Calculated properties

an isolated pair of neutral Cd and Au atoms, lowest electronic state found, relative to the separate atoms by scalar-relativistic CCSD(T) (remark: not checked against measurements) => interatomic potential energy U(r) at r = 1.5 Å 36.94 eV, interatomic potential energy U(r) at r = 1.6 Å 23.50 eV, interatomic potential energy U(r) at r = 1.8 Å 8.848 eV, interatomic potential energy U(r) at r = 2 Å 2.625 eV, interatomic potential energy U(r) at r = 2.2 Å 0.127 eV, interatomic potential energy U(r) at r = 2.4 Å -0.734 eV
pair of neutral He and Ge atoms in vacuum, lowest electronic state found, relative to the separated-atom limit by scalar-relativistic CCSD(T) (remark: not checked against measurements) => interatomic potential energy U(r) at r = 0.7 Å 54.57 eV, interatomic potential energy U(r) at r = 0.8 Å 33.16 eV, interatomic potential energy U(r) at r = 0.9 Å 20.38 eV, interatomic potential energy U(r) at r = 1 Å 12.72 eV, interatomic potential energy U(r) at r = 1.1 Å 8.093 eV, interatomic potential energy U(r) at r = 1.2 Å 5.262 eV
pair of neutral Zr and Nb atoms in vacuum, lowest electronic state found, relative to the separated-atom limit by scalar-relativistic PBE0 (remark: not checked against measurements) => interatomic potential energy U(r) at r = 0.7 Å 803.9 eV, interatomic potential energy U(r) at r = 0.8 Å 497.3 eV, interatomic potential energy U(r) at r = 0.9 Å 307.2 eV, interatomic potential energy U(r) at r = 1 Å 189.8 eV, interatomic potential energy U(r) at r = 1.1 Å 116.7 eV, interatomic potential energy U(r) at r = 1.2 Å 71.43 eV
pair of neutral Co and W atoms in vacuum, lowest electronic state found, relative to the separated-atom limit by scalar-relativistic r²SCAN (remark: not checked against measurements; r2SCAN's free Co atom has a configuration that isn't the lowest in CCSD(T); lacks spin-orbit coupling, which matters here) => interatomic potential energy U(r) at r = 1.6 Å 2.121 eV, interatomic potential energy U(r) at r = 1.8 Å -0.930 eV, interatomic potential energy U(r) at r = 2 Å -1.595 eV
pair of neutral K and Ni atoms in vacuum, lowest electronic state found, relative to the separated-atom limit by scalar-relativistic CCSD(T) (remark: not checked against measurements; less sure, as one determinant describes the pair poorly) => interatomic potential energy U(r) at r = 1.6 Å 3.506 eV, interatomic potential energy U(r) at r = 1.8 Å 1.359 eV
pair of neutral Mg and W atoms in vacuum, lowest electronic state found, relative to the separated-atom limit by scalar-relativistic LDA (remark: not checked against measurements; lacks spin-orbit coupling, which matters here) => interatomic potential energy U(r) at r = 2.6 Å -1.133 eV
pair of neutral Zn and Pb atoms in vacuum, lowest electronic state found, relative to the separated-atom limit by scalar-relativistic ωB97M-V (remark: not checked against measurements) => interatomic potential energy U(r) at r = 0.35 Å 8567.8 eV, interatomic potential energy U(r) at r = 0.4 Å 5892.4 eV, interatomic potential energy U(r) at r = 0.45 Å 4172.2 eV, interatomic potential energy U(r) at r = 0.5 Å 2991.9 eV, interatomic potential energy U(r) at r = 0.6 Å 1577.7 eV, interatomic potential energy U(r) at r = 0.7 Å 887.8 eV
pair of neutral Kr and Tl atoms in vacuum, lowest electronic state found, relative to the separated-atom limit by scalar-relativistic CCSD(T) (remark: not checked against measurements; lacks spin-orbit coupling, which matters here) => interatomic potential energy U(r) at r = 3 Å 0.184 eV, interatomic potential energy U(r) at r = 3.25 Å 0.043 eV, interatomic potential energy U(r) at r = 3.5 Å -0.011 eV
pair of neutral Ne and Mg atoms in vacuum, lowest electronic state found, relative to the separated-atom limit by scalar-relativistic Hartree-Fock (remark: not checked against measurements) => interatomic potential energy U(r) at r = 1.4 Å 5.149 eV, interatomic potential energy U(r) at r = 1.5 Å 3.508 eV, interatomic potential energy U(r) at r = 1.6 Å 2.503 eV, interatomic potential energy U(r) at r = 1.8 Å 1.458 eV, interatomic potential energy U(r) at r = 2 Å 0.963 eV, interatomic potential energy U(r) at r = 2.2 Å 0.670 eV
pair of neutral K and Bi atoms in vacuum, lowest electronic state found, relative to the separated-atom limit by scalar-relativistic r²SCAN (remark: not checked against measurements; lacks spin-orbit coupling, which matters here) => interatomic potential energy U(r) at r = 3 Å -0.912 eV
pair of neutral S and Mo atoms in vacuum, lowest electronic state found, relative to the separated-atom limit by scalar-relativistic CCSD(T) (remark: not checked against measurements) => interatomic potential energy U(r) at r = 0.2 Å 12043.5 eV, interatomic potential energy U(r) at r = 0.3 Å 4840.3 eV, interatomic potential energy U(r) at r = 0.35 Å 3373.6 eV, interatomic potential energy U(r) at r = 0.4 Å 2403.6 eV, interatomic potential energy U(r) at r = 0.45 Å 1710.6 eV, interatomic potential energy U(r) at r = 0.5 Å 1247.6 eV
pair of neutral Ca and Zr atoms in vacuum, lowest electronic state found, relative to the separated-atom limit by scalar-relativistic LDA (remark: not checked against measurements) => interatomic potential energy U(r) at r = 2 Å 0.293 eV, interatomic potential energy U(r) at r = 2.2 Å -0.598 eV, interatomic potential energy U(r) at r = 2.4 Å -1.159 eV, interatomic potential energy U(r) at r = 2.6 Å -1.397 eV
pair of neutral Fe and Se atoms in vacuum, lowest electronic state found, relative to the separated-atom limit by scalar-relativistic PBE0 (remark: not checked against measurements) => interatomic potential energy U(r) at r = 2 Å -2.725 eV
pair of neutral Li and Sc atoms in vacuum, lowest electronic state found, relative to the separated-atom limit by scalar-relativistic MP2 (remark: not checked against measurements) => interatomic potential energy U(r) at r = 0.7 Å 76.31 eV, interatomic potential energy U(r) at r = 0.8 Å 50.62 eV, interatomic potential energy U(r) at r = 0.9 Å 33.29 eV, interatomic potential energy U(r) at r = 1 Å 21.83 eV, interatomic potential energy U(r) at r = 1.1 Å 14.46 eV, interatomic potential energy U(r) at r = 1.2 Å 9.796 eV
an isolated pair of neutral N and Hf atoms, lowest electronic state found, relative to the separate atoms by scalar-relativistic LDA (remark: not checked against measurements; lacks spin-orbit coupling, which matters here) => interatomic potential energy U(r) at r = 0.8 Å 128.0 eV, interatomic potential energy U(r) at r = 0.9 Å 71.12 eV, interatomic potential energy U(r) at r = 1 Å 38.15 eV, interatomic potential energy U(r) at r = 1.1 Å 19.02 eV, interatomic potential energy U(r) at r = 1.2 Å 7.585 eV, interatomic potential energy U(r) at r = 1.3 Å 0.614 eV
pair of neutral Al and Br atoms in vacuum, lowest electronic state found, relative to the separated-atom limit by scalar-relativistic r²SCAN (remark: not checked against measurements) => interatomic potential energy U(r) at r = 1.1 Å 56.79 eV, interatomic potential energy U(r) at r = 1.2 Å 37.91 eV, interatomic potential energy U(r) at r = 1.3 Å 24.37 eV, interatomic potential energy U(r) at r = 1.4 Å 14.73 eV, interatomic potential energy U(r) at r = 1.5 Å 7.991 eV, interatomic potential energy U(r) at r = 1.6 Å 3.373 eV
pair of neutral Se and Ru atoms in vacuum, lowest electronic state found, relative to the separated-atom limit by scalar-relativistic CCSD(T) (remark: not checked against measurements) => interatomic potential energy U(r) at r = 1.6 Å 6.306 eV, interatomic potential energy U(r) at r = 1.8 Å -0.152 eV, interatomic potential energy U(r) at r = 2 Å -2.820 eV
pair of neutral Ba and Lu atoms in vacuum, lowest electronic state found, relative to the separated-atom limit by scalar-relativistic MP2 (remark: not checked against measurements; less sure, as one determinant describes the pair poorly) => interatomic potential energy U(r) at r = 2 Å 6.949 eV, interatomic potential energy U(r) at r = 2.8 Å 0.542 eV
pair of neutral He and W atoms in vacuum, lowest electronic state found, relative to the separated-atom limit by scalar-relativistic r²SCAN (remark: not checked against measurements) => interatomic potential energy U(r) at r = 0.35 Å 673.4 eV, interatomic potential energy U(r) at r = 0.4 Å 476.5 eV, interatomic potential energy U(r) at r = 0.45 Å 344.1 eV, interatomic potential energy U(r) at r = 0.5 Å 252.7 eV
pair of neutral S and Pb atoms in vacuum, lowest electronic state found, relative to the separated-atom limit by scalar-relativistic CCSD(T) (remark: not checked against measurements) => interatomic potential energy U(r) at r = 0.9 Å 243.4 eV
pair of neutral Cu and Sb atoms in vacuum, lowest electronic state found, relative to the separated-atom limit by scalar-relativistic LDA (remark: not checked against measurements) => interatomic potential energy U(r) at r = 0.3 Å 9096.9 eV, interatomic potential energy U(r) at r = 0.35 Å 6102.4 eV, interatomic potential energy U(r) at r = 0.4 Å 4275.8 eV, interatomic potential energy U(r) at r = 0.45 Å 3056.4 eV, interatomic potential energy U(r) at r = 0.5 Å 2173.7 eV, interatomic potential energy U(r) at r = 0.6 Å 1164.3 eV
pair of neutral Ca and Tl atoms in vacuum, lowest electronic state found, relative to the separated-atom limit by scalar-relativistic MP2 (remark: not checked against measurements; lacks spin-orbit coupling, which matters here) => interatomic potential energy U(r) at r = 2.8 Å 0.168 eV
an isolated pair of neutral Tc and Cd atoms, lowest electronic state found, relative to the separate atoms by scalar-relativistic CCSD(T) (remark: not checked against measurements) => interatomic potential energy U(r) at r = 0.4 Å 5645.6 eV, interatomic potential energy U(r) at r = 0.45 Å 4025.8 eV, interatomic potential energy U(r) at r = 0.5 Å 2975.0 eV, interatomic potential energy U(r) at r = 0.6 Å 1706.6 eV, interatomic potential energy U(r) at r = 0.7 Å 994.0 eV, interatomic potential energy U(r) at r = 0.8 Å 579.2 eV
pair of neutral As and Ba atoms in vacuum, lowest electronic state found, relative to the separated-atom limit by scalar-relativistic LDA (remark: not checked against measurements) => interatomic potential energy U(r) at r = 0.3 Å 10682.9 eV, interatomic potential energy U(r) at r = 0.35 Å 7255.8 eV, interatomic potential energy U(r) at r = 0.4 Å 5016.6 eV, interatomic potential energy U(r) at r = 0.45 Å 3530.0 eV, interatomic potential energy U(r) at r = 0.5 Å 2572.1 eV, interatomic potential energy U(r) at r = 0.6 Å 1465.0 eV
pair of neutral Na and Sc atoms in vacuum, lowest electronic state found, relative to the separated-atom limit by scalar-relativistic ωB97M-V (remark: not checked against measurements) => interatomic potential energy U(r) at r = 0.4 Å 1057.9 eV, interatomic potential energy U(r) at r = 0.45 Å 766.2 eV, interatomic potential energy U(r) at r = 0.5 Å 558.2 eV, interatomic potential energy U(r) at r = 0.6 Å 314.0 eV, interatomic potential energy U(r) at r = 0.7 Å 191.5 eV, interatomic potential energy U(r) at r = 0.8 Å 125.7 eV
pair of neutral Ar and Ga atoms in vacuum, lowest electronic state found, relative to the separated-atom limit by scalar-relativistic r²SCAN (remark: not checked against measurements) => interatomic potential energy U(r) at r = 1.1 Å 61.34 eV, interatomic potential energy U(r) at r = 1.2 Å 41.43 eV, interatomic potential energy U(r) at r = 1.3 Å 27.99 eV, interatomic potential energy U(r) at r = 1.4 Å 18.99 eV, interatomic potential energy U(r) at r = 1.5 Å 12.97 eV, interatomic potential energy U(r) at r = 1.6 Å 8.936 eV
an isolated pair of neutral Mn and Ba atoms, lowest electronic state found, relative to the separate atoms by scalar-relativistic LDA (remark: not checked against measurements) => interatomic potential energy U(r) at r = 0.3 Å 8568.8 eV, interatomic potential energy U(r) at r = 0.35 Å 5779.9 eV, interatomic potential energy U(r) at r = 0.4 Å 4054.7 eV, interatomic potential energy U(r) at r = 0.45 Å 2895.4 eV, interatomic potential energy U(r) at r = 0.5 Å 2067.1 eV, interatomic potential energy U(r) at r = 0.6 Å 1110.3 eV
an isolated pair of neutral Mg and Bi atoms, lowest electronic state found, relative to the separate atoms by scalar-relativistic MP2 (remark: not checked against measurements) => interatomic potential energy U(r) at r = 0.7 Å 515.9 eV, interatomic potential energy U(r) at r = 0.8 Å 326.3 eV, interatomic potential energy U(r) at r = 0.9 Å 206.8 eV
pair of neutral He and Hg atoms in vacuum, lowest electronic state found, relative to the separated-atom limit by scalar-relativistic LDA (remark: not checked against measurements) => interatomic potential energy U(r) at r = 0.1 Å 9735.1 eV, interatomic potential energy U(r) at r = 0.125 Å 6629.4 eV, interatomic potential energy U(r) at r = 0.15 Å 4714.9 eV, interatomic potential energy U(r) at r = 0.2 Å 2616.4 eV, interatomic potential energy U(r) at r = 0.25 Å 1609.8 eV, interatomic potential energy U(r) at r = 0.3 Å 1065.2 eV
an isolated pair of neutral Mg and Ta atoms, lowest electronic state found, relative to the separate atoms by scalar-relativistic Hartree-Fock (remark: not checked against measurements) => interatomic potential energy U(r) at r = 0.6 Å 693.5 eV, interatomic potential energy U(r) at r = 0.7 Å 402.7 eV, interatomic potential energy U(r) at r = 0.8 Å 250.9 eV
pair of neutral Mo and Pd atoms in vacuum, lowest electronic state found, relative to the separated-atom limit by scalar-relativistic LDA (remark: not checked against measurements) => interatomic potential energy U(r) at r = 0.3 Å 11300.3 eV, interatomic potential energy U(r) at r = 0.35 Å 7761.3 eV, interatomic potential energy U(r) at r = 0.4 Å 5370.1 eV, interatomic potential energy U(r) at r = 0.45 Å 3792.8 eV, interatomic potential energy U(r) at r = 0.5 Å 2771.2 eV, interatomic potential energy U(r) at r = 0.6 Å 1580.8 eV
pair of neutral Mn atoms in vacuum, lowest electronic state found, relative to the separated-atom limit by scalar-relativistic r²SCAN (remark: not checked against measurements) => interatomic potential energy U(r) at r = 0.2 Å 11456.8 eV, interatomic potential energy U(r) at r = 0.25 Å 6953.6 eV, interatomic potential energy U(r) at r = 0.3 Å 4449.3 eV, interatomic potential energy U(r) at r = 0.35 Å 3002.1 eV, interatomic potential energy U(r) at r = 0.4 Å 2122.0 eV, interatomic potential energy U(r) at r = 0.45 Å 1536.8 eV